{"compound": "YCuSe2 (yttrium copper selenide)", "space_group": "C2/m, #12", "method": "MACE-MPA-0 (machine-learned potential)", "polycrystalline shear modulus in the Voigt-Reuss-Hill approximation [GPa]": 26.39, "aggregate Young's modulus Y (VRH) [GPa]": 67.05, "isotropic Poisson ratio (VRH)": 0.270, "longitudinal sound speed in the polycrystalline material [km/s]": 3.926, "transverse wave speed c_T in a polycrystalline solid [km/s]": 2.203, "θ_D^el [K]": 254.1}
{"compound": "Zr3CuAl3Ge2 (zirconium copper aluminum germanide)", "space_group": "P-62m, #189", "method": "PET-MAD-S 1.6 (machine-learned potential)", "polycrystalline shear modulus in the Voigt-Reuss-Hill approximation [GPa]": 57.18, "aggregate Young's modulus Y (VRH) [GPa]": 148.9, "single-crystal elastic constant C11 [GPa]": 176.0, "single-crystal elastic constant C12 [GPa]": 94.33, "single-crystal elastic constant C13 [GPa]": 95.62, "single-crystal elastic constant C33 [GPa]": 205.8}
{"compound": "RbRaF6", "space_group": "Pm-3", "system": "-2% uniaxial strain along [001]", "method": "PET-MAD-S 1.6 (machine-learned potential)", "E_strained − E_unstrained [meV per atom]": -0.669, "longitudinal stress in uniaxial tension (+) or compression (−) [GPa]": 0.344}
{"compound": "Sn3Pb2Si3 (tin lead silicide)", "space_group": "P3m1, #156", "system": "at the lattice parameters of Sn3Ge2Si3", "method": "r2SCAN+rVV10", "calculated bandgap [eV]": 0.0}
{"compound": "BaIrRhO6", "space_group": "P312", "method": "SevenNet-0 (machine-learned potential)", "polycrystalline shear modulus in the Voigt-Reuss-Hill approximation [GPa]": 21.79, "aggregate Young's modulus Y (VRH) [GPa]": 60.12, "single-crystal elastic constant C11 [GPa]": 128.2, "single-crystal elastic constant C12 [GPa]": 91.66, "single-crystal elastic constant C13 [GPa]": 61.38, "single-crystal elastic constant C33 [GPa]": 92.03}
{"compound": "CdZn5S4Te2", "space_group": "P3m1, #156", "method": "DFT-r2SCAN", "min. optical phonon freq. at Γ (imag. as negative) [cm^-1]": 30.10}
{"compound": "LaY4Cd intermetallic", "space_group": "P4/mmm, #123", "method": "SevenNet-0 (machine-learned potential)", "remark": "without LO-TO splitting", "highest-frequency Γ mode without LO–TO splitting [cm^-1]": 125}
{"compound": "Cu2HgSnSTe3", "space_group": "Cm, #8", "system": "at 1.5 gigapascals", "method": "DFT-r2SCAN", "maximum distance from Te to its first-shell neighbors [Å]": 2.814, "change in cell volume [%]": -2.636}